Calculated properties

compound	symmetry	case	functional	remark	result
gaseous SnH(CF3)	-	name: hydrido(trifluoromethyl)tin	ωB97M-V//ωB97X-D3(BJ)	-	ground-state spin multiplicity 1
gas-phase reaction cyclo[CHCHCHCHCHCHCHCH] → cyclo[CCHCHCHCHCHCHCH] + H	-	-	ωB97M-V//PBE0-D3(BJ)	-	reaction enthalpy at 298 K 406.4 kJ/mol
dissociative (e,2e) reaction of gas-phase MoHF5 leading to neutral MoF5 and the H⁺ ion	-	-	B2GP-PLYP-D3(BJ)//ωB97X-D3(BJ)	not checked against measurements	thermochemical threshold energy at 0 K 14.66 eV
gaseous CClI2⁻	-	anion of: chlorodiiodomethyl radical	ωB97M-V//ωB97X-D3(BJ)	-	ground-state spin multiplicity 1
aluminium	Fm-3m	point defect Va_Al	RPBE	the same calculation in r2SCAN missed its lab check on diffusion in compounds, but not in pure metals	formation energy 0.65 eV
SiO2 (amorphous, Si:OH = 6:1, model formula Si36O75H6)	-	reaction Si-OH + H2 → Si-H + H2O of one molecule with one Si-OH bond, at one 1.62 Å bond picked as typical, with the attacked Si bonded to 4 O, and the leaving O to 1 H and 1 Si at an angle of 116° to the bond, with the molecule beside it, before it reacts	r2SCAN+rVV10	the glass is a bond-switching model	distance from the attacked Si to the leaving O 1.63 Å; distance from the attacked Si to the molecule's attacking H 3.45 Å; distance from the molecule's attacking H to the transferred H 0.74 Å; distance from the leaving O to the transferred H 3.21 Å
amorphous InGaZnO4 generated with a cooling rate of 3 K/ps	-	O atom (bonded to 2 Ga and 2 Zn; 3.95 Å from the defect) at interstitial H (charge -1; as H on metal; nearest metals Zn at 1.7 Å, Ga at 1.8 Å, Ga at 3.0 Å, Zn at 3.3 Å and Ga at 3.3 Å)	r2SCAN	such values missed their lab check; a learned potential made the glass; usually not the lowest form at this charge; includes a lasting rearrangement of the glass	quadrupole coupling C_Q of ¹⁷O 4.48 MHz; field-gradient asymmetry η 0.48
tetragonal (P42/nmc) Hf0.75Zr0.25O2 with uncompensated vacancies on 6.25% of the O sites	-	stress-free, one quasi-random Hf24Zr8O60 cell	LDA	the same calculation in r2SCAN+rVV10 missed its lab check; the cell is held, and may deform if free; the gap is narrow, which makes responses unsure; linear only in small fields; functionals disagree widely	mean static permittivity (at fixed strain) 56.5; lowest principal static permittivity (at fixed strain) 20.8; middle principal static permittivity (at fixed strain) 63.0; highest principal static permittivity (at fixed strain) 85.6
CoCp(CO)2 adsorbed on Si(100)-(2×1), with one OH and one H on each dimer, and every OH on the same side of the row	-	coverage 0.85 per nm², intact	r2SCAN+rVV10	-	shortest nonbonded distance from adsorbate Co to surface H 2.31 Å; largest change in Co-C bond length on adsorption 0.033 Å; largest change in C-C bond length on adsorption 0.032 Å
surface formed by adsorbing HF on bare AlN(10-10) at an areal density of 4.3 nm⁻²	-	removal of one surface atom as AlF3(g), surface area of 0.93 nm² per cell	r2SCAN+rVV10	not checked against measurements; an upper bound	removal energy (at the easiest site found, with any ligands taken from the surface) 7.57 eV
the aqueous conversion of [Cu(CH3S)(H2O)2] (distorted T-shaped, singlet, ligand bound by 1 thiol S) to [Cu(CH3S)(H2O)] (linear, singlet, ligand bound by 1 thiol S)	-	balanced by liquid water; ligand, in any protonation state: methanethiolate	LC-ωPBE-D3(BJ)/SMD//B3LYP-D4 with no outer waters	not checked against measurements	standard Gibbs energy change at 25 °C -8.7 kJ/mol
unsupported (100) nanosheet comprising 6 cationic layers of t-HfO2 (P42/nmc)	-	bare slab, Miller indices for a 3.6 × 3.6 × 5.2 Å cell	r2SCAN on r2SCAN+rVV10 geometries	not checked against measurements	energy of the crystal that it was cut from relative to the bulk monoclinic (P21/c) phase 147.5 meV per cation
Ni2Al3	P-3m1	V_Al–H complex, lowest in energy of the symmetry-distinct Al sites, H–Ni coordination number 1	RPBE on rescaled r2SCAN geometries	not checked against measurements; includes the vacancy's move to another kind of site	binding energy of interstitial H to the vacancy (positive if they attract, without zero-point energy) 0.65 eV; binding energy of interstitial H to the vacancy (positive if they attract, with zero-point energy from r2SCAN) 0.69 eV
atomic O adsorbed on bare C54-TiSi2(001)	-	coverage of 0.64 nm⁻²	optB88-vdW	not checked against measurements; the thin slab distorts; the surface is metastable, as it has a lower form	adsorption energy (negative if bound) -7.21 eV; adsorption energy (against half a free O2 molecule) -4.23 eV
gaseous SbCl2I⁻	-	doublet, anion of: dichloroiodoantimony	ωB97X-D3(BJ)	-	shortest Sb-Cl distance (center to ligand) 2.364 Å; longest Sb-Cl distance (center to ligand) 2.551 Å; Sb-I distance 2.952 Å; Cl-Sb-Cl angle 90 degrees; smallest Cl-Sb-I angle 91 degrees; largest Cl-Sb-I angle 178 degrees
thermal-mode ALD of IrAl, step 1 IrCl(CO)3, step 2 Al(C2H5)3, on the IrAl(110) growth surface with both Al and Ir in the terminating layer	-	doses: 10 Pa for 2 s then 100 Pa for 10 s, with 5 s purges	a mean-field microkinetic model on RPBE//rev-vdW-DF2 (worse than guessing on published processes)	this model missed its lab check; growth from the precursor alone may be false; the model has no sink for the precursor's carbon, so any that stays limits growth; saturation is unsure, as dense layers rebuild the surface; no growth of IrAl, with solid C favoured; that may be false, as this functional puts deposition too far uphill	net Al growth per cycle (300 °C) 0.00 atoms/nm²; net Ir growth per cycle (300 °C) 0.00 atoms/nm²; net Al growth per cycle (400 °C) 0.00 atoms/nm²; net Ir growth per cycle (400 °C) 0.00 atoms/nm²
Pd adatom on free-standing monolayer h-BN	-	-	r2SCAN+rVV10	-	most stable charge with Fermi level in mid gap 0.00 e
isolated neutral Rb–Zr diatomic system	-	lowest potential curve found, separated-atom asymptote set to zero	scalar-relativistic ωB97M-V	not checked against measurements	interaction energy (1.3 Å apart) 63.89 eV; interaction energy (1.4 Å apart) 43.99 eV; interaction energy (1.5 Å apart) 30.54 eV; interaction energy (1.6 Å apart) 21.19 eV; interaction energy (1.8 Å apart) 10.02 eV; interaction energy (2 Å apart) 4.635 eV
aqueous conversion of [Ni(C2H3O2)(OH)(H2O)4] (octahedral, triplet, ligand bound by 1 carboxyl O) to [Ni(C2H3O2)(OH)(H2O)3] (octahedral, triplet, ligand bound by 2 carboxyl O)	-	balanced by liquid water; ligand, in any protonation state: acetate	ωB97M-V/SMD//B3LYP-D4 with 12 explicit outer waters and a learned potential's vibrations	not checked against measurements; unsure by about 10 kJ/mol	standard Gibbs energy change at 25 °C 21.0 kJ/mol
Cu2O(100) with 5.6 bridging OH/nm² (model of native copper oxide)	-	reaction Ru(dmpd)2 → C14H21Ru* + H* (by C-H scission; Ru(dmpd)2 = bis(2,4-dimethylpentadienyl)ruthenium), A = 1.43 nm² per cell	r2SCAN+rVV10	-	H-O distance at the transition state (a bond that the reaction forms) 1.25 Å; C-Cu distance at the transition state (a bond that the reaction forms) 1.91 Å; C-H distance at the transition state (a bond that the reaction breaks) 1.42 Å; lower bound on the transition state's imaginary frequency 1030 cm-1
gaseous Co(NMe2)2	-	name: bis(dimethylamido)cobalt	r2SCAN-D4//ωB97X-D3(BJ)	not checked against measurements	vertical ionization energy 6.46 eV; adiabatic electron affinity 1.10 eV
methylated amorphous SiO2 with 2.8 Si-CH3/nm² and 1.4 OH/nm² (model of SiOCH)	-	reaction O-H* + SiMe3(OMe) → O-SiMe3* + MeOH (SiMe3(OMe) = methoxytrimethylsilane), at a gas pressure of 10 Pa, in a 1.45 nm² simulation cell	transition-state theory on rev-vdW-DF2//r2SCAN+rVV10	this method missed its lab check on sticking probabilities; one patch of a glass that a learned potential made; the slab may have a lower form	log10 of the net rate per site in s⁻¹, ignoring competing reactions (150 °C) -9.3; log10 of the net rate per site in s⁻¹, ignoring competing reactions (250 °C) -8.0; log10 of the net rate per site in s⁻¹, ignoring competing reactions (350 °C) -7.1; log10 of the net rate per site in s⁻¹, ignoring competing reactions (450 °C) -6.4
an adlayer of atomic H on Si-terminated ZrSi2(021) (axes c < a < b)	-	0.92 nm² cell	optB88-vdW//rev-vdW-DF2	not checked against measurements	mean formation energy per adsorbate (1.1 per nm², against H2(g)) -0.54 eV; mean formation energy per adsorbate (4.4 per nm², against H2(g)) -0.39 eV; mean formation energy per adsorbate (6.6 per nm², against H2(g)) -0.29 eV; mean formation energy per adsorbate (8.7 per nm², against H2(g)) -0.23 eV; mean formation energy per adsorbate (13.1 per nm², against H2(g)) -0.19 eV; mean formation energy per adsorbate (17.5 per nm², against H2(g)) -0.13 eV
alpha-trisilicon tetranitride	-	point defect Ga_Si, substitutional on Wyckoff letter c (multiplicity 6), nitrogen coordination number 4, mean neighbour distance 1.73 Å	HSE06	not checked against measurements	zero phonon line (electron capture at charge 0) 5.36 eV; relaxation energy (electron capture at charge 0) 0.83 eV; mean phonon energy (electron capture at charge 0) 87 meV; lower bound on the Huang Rhys factor (electron capture at charge 0) 9.5; classical barrier to nonradiative capture (electron capture at charge 0) 6.21 eV; emission peak if radiative (electron capture at charge 0) 4.54 eV